Computed values

compound; symmetry; theory; result; lab value
NaLiBaGa2O2N2; P2/m; LDA; "crystal density 5.42 g/cm^3; ΔE vs. competing phases 26 meV/atom"; -
PdCrNbO6; P-421m; r²SCAN; "crystal density 5.94 g/cm^3; ΔE vs. competing phases 55 meV/atom; cohesive energy Ec 5.40 eV atom⁻¹"; -
Sb4O5F2; P21/c; r2SCAN+D4; "crystal density 5.08 g/cm^3; ΔE vs. competing phases 39 meV/atom"; -
MnBe4; R-3m; r²SCAN; "crystal density 3.44 g/cm^3; ΔE vs. competing phases 135 meV/atom; cohesive energy Ec 3.70 eV atom⁻¹; Fermi-level density of states 0.29 per eV per atom"; -
silicon phosphide (SiP); P63/mmc; r2SCAN+rVV10; "crystal density 2.39 g/cm^3; ΔE vs. competing phases -39 meV/atom; cohesive energy Ec 4.35 eV atom⁻¹"; SiP (Cmc21): density 2.4 g/cm³ (powder)
ScAl2N3; Pmn21; r²SCAN; "crystal density 3.54 g/cm^3; ΔE vs. competing phases 131 meV/atom; cohesive energy Ec 5.95 eV atom⁻¹"; -
Mg2Ti6Zn; I4/mmm; r2SCAN+rVV10; "crystal density 4.19 g/cm^3; ΔE vs. competing phases 38 meV/atom; cohesive energy Ec 3.88 eV atom⁻¹; Fermi-level density of states 0.84 per eV per atom"; -
Cr6AlSi2B6; Cmmm; GGA-PBEsol; "crystal density 5.75 g/cm^3; ΔE vs. competing phases 18 meV/atom; Fermi-level density of states 0.31 per eV per atom"; -
Sc4Rh3Sb3; I-43d; r²SCAN; "crystal density 7.13 g/cm^3; cohesive energy Ec 4.98 eV atom⁻¹"; -
Cu5AgBe3Al; P4mm; r²SCAN; "crystal density 7.11 g/cm^3; ΔE vs. competing phases 66 meV/atom; cohesive energy Ec 3.82 eV atom⁻¹; Fermi-level density of states 0.22 per eV per atom"; -
Cu2GaAlSe4; I-4; r²SCAN; "crystal density 5.17 g/cm^3; ΔE vs. competing phases 1 meV/atom; cohesive energy Ec 3.71 eV atom⁻¹"; -
CrMnCo4GaSn; P4/mmm; r²SCAN; "crystal density 8.96 g/cm^3; ΔE vs. competing phases 43 meV/atom; cohesive energy Ec 4.04 eV atom⁻¹; Fermi-level density of states 0.49 per eV per atom"; -
rubidium peroxide (Rb2O2); Immm; r²SCAN; "crystal density 3.80 g/cm^3; ΔE vs. competing phases -94 meV/atom; cohesive energy Ec 2.91 eV atom⁻¹"; density 3.8 g/cm³
Ag4Cd3Zn; P4/mmm; r²SCAN; "crystal density 9.67 g/cm^3; ΔE vs. competing phases 7 meV/atom; cohesive energy Ec 2.08 eV atom⁻¹; Fermi-level density of states 0.25 per eV per atom"; -
HfNbO3N; P21; r²SCAN; "crystal density 8.23 g/cm^3; ΔE vs. competing phases 54 meV/atom; cohesive energy Ec 7.19 eV atom⁻¹"; -
ordered Sc0.5Al9.5N9; P3m1; r²SCAN; "crystal density 3.22 g/cm^3; ΔE vs. competing phases 61 meV/atom; cohesive energy Ec 5.69 eV atom⁻¹; Fermi-level density of states 0.04 per eV per atom"; -